{"compound": "SiC", "space_group": "F-43m", "system": "Si-site Ti in the core of the 30° Si-core Shockley partial, Burgers vector 1/6⟨112⟩, line along ⟨110⟩, glide plane (111), core structure: glide set, with its core atoms paired along the line, one defect per 12.3 Å of line", "method": "HSE06 on r2SCAN geometries", "remark": "the same calculation in r2SCAN missed its lab check in Si", "binding energy to the dislocation (positive = attractive) at a Fermi level 0.77 eV above the VBM [eV]": 0.82, "binding energy to the dislocation (positive = attractive) at a Fermi level 2.23 eV above the VBM [eV]": 0.64}
{"compound": "GaN", "space_group": "P63mc", "system": "Be interstitial at a perfect basal screw dislocation, Burgers vector 1/3⟨11-20⟩, line along ⟨11-20⟩, core structure: shuffle set, in the middle of a six-membered ring, one defect per 12.7 Å of line", "method": "HSE06 on r2SCAN geometries", "remark": "the same calculation in r2SCAN missed its lab check in Si; the core shifts or is rebuilt, so it depends on the defects' spacing", "binding energy to the dislocation (positive = attractive) at a Fermi level 0.16 eV above the VBM [eV]": 2.31, "binding energy to the dislocation (positive = attractive) at a Fermi level 2.98 eV above the VBM [eV]": 4.28}
{"compound": "GaAs", "space_group": "F-43m", "system": "Cu_i at the As core of the perfect 60° dislocation, Burgers vector 1/2⟨110⟩, line along ⟨110⟩, glide plane (111), core structure: glide set, with a 5/7 ring and a single period, one defect per 16.0 Å of line", "method": "dielectric-dependent r2SCAN hybrid on r2SCAN geometries", "remark": "the same calculation in r2SCAN missed its lab check in Si; includes the potential of a charged line, which depends on the cell", "binding energy to the dislocation in charge state +1 (positive = attractive) [eV]": 1.32}
{"compound": "Si", "space_group": "Fd-3m", "system": "Zn on Si's site at the 30° Shockley partial, Burgers vector 1/6⟨112⟩, line along ⟨110⟩, glide plane (111), core structure: glide set, with its core atoms paired along the line, one defect per 15.4 Å of line", "method": "HSE06 on r2SCAN geometries", "remark": "the same calculation in r2SCAN missed its lab check", "E_b to the dislocation (E_b > 0 attractive), E_F at midgap, q_core = 0, q_bulk = -1 [eV]": 0.88, "binding energy to the dislocation in charge state 0 (positive = attractive) [eV]": 1.23, "binding energy to the dislocation in charge state -1 (positive = attractive) [eV]": 0.81, "binding energy to the dislocation in charge state -2 (positive = attractive) [eV]": 0.47}
{"compound": "InP", "space_group": "F-43m", "system": "Si replacing In at a full screw dislocation, Burgers vector 1/2⟨110⟩, line along ⟨110⟩, core structure: glide set, reconstructed with a double period, one defect per 16.7 Å of line", "method": "HSE06 on r2SCAN geometries", "remark": "the same calculation in r2SCAN missed its lab check in Si", "binding energy to the dislocation (positive = attractive) at a Fermi level 0.55 eV above the VBM [eV]": 0.23, "binding energy to the dislocation (positive = attractive) at a Fermi level 1.25 eV above the VBM [eV]": 0.38}
{"compound": "W", "space_group": "Im-3m", "system": "Cr_W at a ⟨100⟩-type edge dislocation, ⟨100⟩(011) slip system, dislocation line along ⟨011⟩, one defect every 8.9 Å along the dislocation", "method": "GGA-PBEsol", "remark": "the same calculation in r2SCAN missed its lab check", "E_b to the dislocation, positive if attractive [eV]": 1.43}